{"formula": "palladium silver germanide Pd6Ag2Ge", "sg": "P-62m", "case": "neutral Ge-on-Ag antisite defect, calculated in a cell of 27 atoms", "xc": "hybrid DFT (HSE06)", "DOS within ~0.4 eV of E_F [states/eV per atom]": 0.302}
{"formula": "χ-WCo3", "case": "substitutional Ag on the W site, substitution level 1/6", "xc": "DFT (r2SCAN)", "DOS within ~0.4 eV of E_F [states/eV per atom]": 0.765, "spin polarization ratio near the Fermi energy [%]": -33.07, "total spin moment per cell [Bohr magnetons]": 14.91, "largest atomic spin magnetic moment [Bohr magnetons]": 1.319}